DFT results

r²SCAN-D4//ωB97X-D3(BJ) run on the gas-phase dissociation ZrCl3(OMe) → ZrCl3 + OCH3 (remark: not checked against measurements) finished: BDE at 0 K = 4.83 eV
rev-vdW-DF2 run on solid Ru(C5H4Me)(CO)2I, molecular crystal, space group P-1, 2 formula units per primitive cell (remark: this method missed its lab check on differences between like compounds; melting and decomposition are ignored; this method overstates metal-organics' vapor pressures, on average over tenfold; this functional's sublimation energies depend on the pseudopotentials) finished: decadic logarithm of the saturation pressure p_sat in Pa at 25 °C = -1.6, decadic logarithm of the saturation pressure p_sat in Pa at 50 °C = -0.2, decadic logarithm of the saturation pressure p_sat in Pa at 100 °C = 1.9, decadic logarithm of the saturation pressure p_sat in Pa at 150 °C = 3.5, temperature for a sublimation pressure of 1 Torr = 379 K
RPBE//r²SCAN+rVV10 run on HF-treated amorphous InGaZnO4 (bare before treatment, 0.9 HF/nm² adsorbed), cell area 1.16 nm² (remark: one patch of a glass that a learned potential made) finished: vacuum level shift relative to the unmodified surface, referenced to the electrostatic potential deep in the slab = -0.55 eV
r²SCAN run on polar o-Hf0.5Zr0.5O2 with 6.25% of the cations replaced by Te, unstressed, disorder represented by a single Hf15Zr15Te2O64 quasirandom cell (remark: not checked against measurements) finished: average high-frequency dielectric constant ε_∞ = 5.00
B2GP-PLYP-D3(BJ)//ωB97X-D3(BJ) run on the gas-phase dissociative ionization e⁻ + BeBr2 → BeBr + Br⁺ + 2 e⁻ (remark: not checked against measurements) finished: reaction threshold energy from thermochemistry at 0 K = 16.39 eV
DD-r²SCAN run on alpha-calcium fluoride, H-H pair (H_i–H_i), most favourable atomic arrangement for each defect charge (remark: not checked against measurements) finished: algebraically smallest eigenvalue of P_ij, the elastic dipole tensor, in the 0 charge state (positive if the crystal expands) = 2.2 eV, median of the three elastic dipole tensor eigenvalues for the defect with charge 0 (positive when the crystal tends to expand) = 3.1 eV, highest principal component of the elastic dipole tensor, P_max (charge state 0, positive for expansion of the host) = 3.1 eV
HSE06 ΔSCF on r²SCAN+rVV10 geometries run on a-HfO2 with OH coverage of 6.7 nm⁻², surface Hf atom (bonded to 6 O, and to O of the adsorbate; 3.3 Å below the adsorbate-free surface's top heavy atom) beside intact adsorbed Si(OEt)4, at a coverage of 0.84/nm² (remark: its lab check passed, but had no case like this; one small patch, and a learned potential made the glass; its calibration, in a metal, may not carry over; a bond of the surface opens; less sure for a transition metal in a compound) finished: E_B(Hf 4f7/2) (adsorbate-free surface E_vac = 0, calibrated to one experimental line) = 21.00 eV
r²SCAN-D4/SMD//B3LYP-D4 with 12 explicit outer waters run on the aqueous equilibrium [In(HO2)(H2O)5]²⁺ + HO2⁻ ⇌ [In(HO2)2(H2O)4]⁺ + H2O, ligand, in any protonation state: peroxide (remark: the same calculation in ωB97M-V/SMD missed its lab check; the method's mean absolute error on like measurements is 1.9 log units; a structure keeps a stray imaginary mode) finished: log K for binding at 25 °C = 2.2
optB86b-vdW run on 4L WSe2 (AbA BaB AcA CaC), site letters run upward through the stack, cations lowercase and anions uppercase (remark: not checked against measurements) finished: calculated bandgap energy = 1.10 eV
PBE0-D3(BJ) run on gas-phase reaction CuBr2 → CuBr + Br finished: d_reactant(Cu-Br), leaving ligand = 2.177 angstrom, summed Wiberg-Mayer bond order to the departing ligand = 0.72, relaxed bond force constant k_relaxed for the bond that dissociates = 220 N/m, atoms-in-molecules (AIM) charge on the leaving ligand in the reactant = -0.38 e, electronic bond dissociation energy without fragment relaxation = 228 kJ mol⁻¹
ωB97M-V//PBE0-D3(BJ) run on gas-phase reaction Pt(CO)3(SMe2) → Pt(CO)3 + Me2S (remark: not checked against measurements) finished: reaction enthalpy for bond cleavage at 298 K = 36.3 kJ mol⁻¹, ΔG (298 K, 1 bar) = -7 kJ mol⁻¹, ΔG (500 K, 1 bar) = -39 kJ mol⁻¹, ΔG (700 K, 1 bar) = -71 kJ mol⁻¹
PBEsol on r²SCAN geometries run on AlIr [Pm-3m, No. 221], antiphase boundary on (110), fault vector 1/2[1-11], laterally relaxed away from the ideal geometry, at 3% compression along the fault normal, work against the constant normal stress included (remark: the same calculation in r2SCAN missed its lab check) finished: planar fault energy = 783 mJ/m²
binary-encounter-Bethe (BEB) theory on Hartree-Fock orbitals with an ωB97M-V threshold run on gaseous GeF2, name: difluorogermylene (remark: not checked against measurements) finished: total ionisation cross section σ_ion for 100 eV electrons = 4.64 Å², total ionisation cross section σ_ion for 200 eV electrons = 4.08 Å², total ionisation cross section σ_ion for 500 eV electrons = 2.61 Å², total ionisation cross section σ_ion for 1000 eV electrons = 1.64 Å²
r²SCAN-D4//ωB97X-D3(BJ) run on the gas-phase ion-pair formation e⁻ + RhH(CO) → Rh(CO)⁺ + H⁻ + e⁻ (remark: not checked against measurements) finished: reaction threshold energy from thermochemistry at 0 K = 10.18 eV
r²SCAN-D4/SMD//B3LYP-D4 run on aqueous reaction Si(OH)3-OB(OH)3⁻ + H3PO4 (Si–O cleavage, cluster model of borosilicate glass), associative attack at 1 molar etchant, with 3 more water molecules included explicitly (remark: this method missed its lab check; the change with temperature is unreliable) finished: log10 k (Eyring, per bond, k in s⁻¹, 80 °C, 1 M etchant) = 4.2, log10 k (Eyring, per bond, k in s⁻¹, 160 °C, 1 M etchant) = 5.1
r²SCAN run on wurtzite zinc oxide, Sn-S pair (Sn_Zn–S_O), charge +2, atom: O with 1 Sn at 2.01 Å and 3 Zn at 2.03 to 2.07 Å, 2.0 Å from the defect finished: ground-state Bader charge of O = -1.27 e, O Bader charge variation ΔQ with respect to the perfect lattice = 0.00 e
HSE06 (partly with r²SCAN force constants) + T-matrix and Boltzmann transport run on bixbyite In2O3 [Ia-3], Nb on In's site, C2-symmetric In site, charge +2, no free-carrier scattering (remark: the same calculation in r2SCAN missed its lab check on dopants that give free carriers; the defect's scattering is probably a little low) finished: lattice contribution to the thermal conductivity at room temperature with 1 × 10¹⁷ defects per cm³ = 12.8 W/m·K, 300 K lattice thermal conductivity at a defect density of 1E18 cm-3 = 12.7 W/m·K, κ_lat(300 K) at a defect concentration of 1×10¹⁹ cm⁻³ = 12.6 W/m·K, lattice thermal conductivity κ_L (300 K, 1e20 defects/cm³) = 11.7 W/m·K, lattice thermal conductivity κ_L (300 K, 1e21 defects/cm³) = 8.33 W/m·K
HISS run on one added water molecule (whole or as two hydroxyls) in amorphous In-Ga-Zn oxide (In:Ga:Zn = 1:1:2), at a site beside a void where it rests at charge 0 as two hydroxyls, with O bonded to Ga at 1.85 Å, Zn at 2.07 Å, and O bonded to Zn at 2.03 Å, In at 2.19 Å, Zn at 2.44 Å (remark: a learned potential made the glass; not checked against measurements, and a related check on crystals missed; one site in one model) finished: energy change on splitting the molecule into two hydroxyl groups = -0.47 eV
CCSD(T)//ωB97X-D3(BJ) run on gas-phase dissociative electron attachment e⁻ + SeH(NHMe) → Se(NHMe) + H⁻ (remark: not checked against measurements) finished: reaction threshold energy from thermochemistry at 0 K = 2.08 eV
RPBE on rescaled r²SCAN geometries run on cobalt disilicide [Fm-3m, No. 225], free-standing 3.99 nm thick (111) film, 39-atomic-layer slab, Si-terminated on both sides, unrelaxed spacing of 0.77 Å to the subsurface Co layer (remark: this method missed its lab check on elements' work functions) finished: work function Φ = 4.99 eV
ωB97M-V/SMD//B3LYP-D4 run on aqueous cleavage of the Si-O bond of Si(CH2SiH3)(OH)2-OSiH3 (a cluster model of a low-k film or a silane's monolayer) by F⁻, associative attack at 1 molar etchant, with 3 more water molecules included explicitly (remark: this method missed its lab check) finished: Gibbs free energy of association of the separated reactants into the reactant complex at 25 °C = 19.7 kJ mol⁻¹, G_rel of the 1st TS (forming Si–F bond, 25 °C, zero at separated reactants) = 42.7 kJ mol⁻¹, free energy ΔG of the reaction intermediate referenced to infinitely separated reactants (adduct, 25 °C) = 38.5 kJ mol⁻¹, ΔG‡(TS2) with respect to the separated reactants for Si–O bond scission at 25 °C = 64.9 kJ mol⁻¹, ΔG_PC relative to isolated reactants (T = 25 °C) = 37.4 kJ mol⁻¹
TASK on r²SCAN geometries run on Si3Ge:P (space group P-4m2, 4.17% of Si sites, [P] = 1.5×10²¹ cm⁻³), ordered alloy, periodic array of neutral dopants, site beside 4 Si, at the undoped r2SCAN lattice, site symmetry -42m, no spin-orbit coupling (remark: the same calculation in HSE06 missed its lab check; another form is close in energy, and other methods may prefer it) finished: calculated ΔE_g on doping (host-like band edges) = 0.034 eV
LDA on r²SCAN+rVV10 geometries run on short-circuited CoSi2(001)/AlN(0001)/CoSi2(001) capacitor with a wurtzite film and Si-terminated electrodes, film thickness 8 cation planes, fluorite CoSi2 electrodes strained to the film, sharp interfaces, single domain (remark: the same calculation in r2SCAN+rVV10 missed its lab check; an electrode reconstructed; includes any change in the interface's bonding) finished: change in electron barrier height on polarisation reversal (pointing away from the electrode minus towards it) = -1.05 eV
r²SCAN run on cubic diamond (carbon), vacancy-N pair (V_C–N_C), most favourable atomic arrangement for each defect charge finished: (+1/0) charge transition level above the VBM = 0.43 eV, dε(+1/0)/dP, referenced to the VBM = 3 meV/GPa, pressure coefficient of the energy separation from the (+1/0) level up to the CBM = 3 meV/GPa